Calculated properties

CsScP2Se2S5 (space group C2) by r2SCAN+rVV10 -> mean Bader atomic volume of cesium 38.2 Å³, mean Bader atomic volume of scandium 10.5 Å³, mean Bader atomic volume of phosphorus 11.5 Å³, mean Bader atomic volume of selenium 34.5 Å³, mean Bader atomic volume of sulfur 30.6 Å³
Rb2TlUCl8 (space group P2/m) by r2SCAN+U -> mean Bader atomic volume of rubidium 29.2 Å³, mean Bader atomic volume of thallium 35.8 Å³, mean Bader atomic volume of uranium 17.4 Å³, mean Bader atomic volume of chlorine 36.3 Å³